Simulation summary

Compound & System & Method & Remark & Result \\
\hline
polar orthorhombic (Pca21) HfO₂ with Sr on 3.12% of the cation sites and compensating vacancies on 1.56% of the O sites & clamped to the polar phase's (001) plane at -1% biaxial strain, in its own lowest orientation, one quasi-random Hf31SrO63 cell & LDA & not checked against measurements & energy referenced to the polar Pca21 film 0.0 meV per formula unit \\
bare Cu(111) & C atom (bonded to 2 H, C and Si) of intact adsorbed Si(nPr)(OMe)3, coverage 0.67 per nm² & PBEsol ΔSCF on r2SCAN+rVV10 geometries & not checked against measurements; the hole is probably overscreened in this small cell & core-level C 1s binding-energy shift (relative to C bonded to 2 H, C and Si in gaseous Si(nPr)(OMe)3, after adding the adsorbate-free surface's work function) -0.03 eV \\
amorphous In-Ga-Zn oxide (In:Ga:Zn = 2:1:2) & In atom (with a share of the trapped electrons; neighbours O at 2.09, 2.16, 2.26 and 2.30 Å; nearest metal Ga at 2.59 Å; 3.62 Å from the defect) at an O vacancy holding one H (charge -1; as H on metal; the missing O was bonded to 2 Ga and 1 Zn; nearest metals Zn at 1.7 Å, Ga at 1.8 Å, Ga at 2.6 Å, Zn at 2.9 Å and In at 3.2 Å) & r2SCAN & a learned potential made the glass; it may ionize in a larger cell; metals trap two of the electrons, and in HSE06 such forms are almost never as stable as charge +1; includes a lasting rearrangement of the glass & change in s-orbital occupation in the atomic sphere relative to the same atom in the defect-free structure 0.15 \\
bare tungsten(110) & reaction Hf(NMe2)4 → Hf(NMe2)3* + NMe2* (Hf(NMe2)4 = tetrakis(dimethylamido)hafnium) at a full inhibitor layer of benzotriazole (bound by benzotriazole → C6H5N3*; 2.0 per nm²), 1.48 nm² cell, gas at 10 Pa & transition-state theory on r2SCAN+rVV10 & not checked against measurements; with estimated vibrations & log10 of the frequency factor for reaction of the adsorbed molecule in s⁻¹ at 250 °C 8.2; log10 of the forward rate constant from the adsorbed state (s⁻¹) at 250 °C -8.4 \\